InGaZnO$_4$ in the amorphous phase, O atom (bonded to 1 In, 1 Ga and 2 Zn; 3.90 Å from the defect) at interstitial H (charge -1; as H on metal; nearest metals Zn at 1.7 Å, Zn at 1.8 Å, Ga at 3.0 Å, Ga at 3.0 Å and Zn at 3.2 Å)
functional: DFT (r2SCAN)
remark: not checked against measurements; a learned potential made the glass; usually not the lowest form at this charge; without the cell's charged background, about 0.2 eV higher per unit of positive charge; with the core hole its sign may differ
initial-state O 1s core-level binding energy shift relative to the O average in the defect-free film: 0.33 eV
initial-state O 1s core-level binding energy shift relative to the same atom in the defect-free structure: -0.22 eV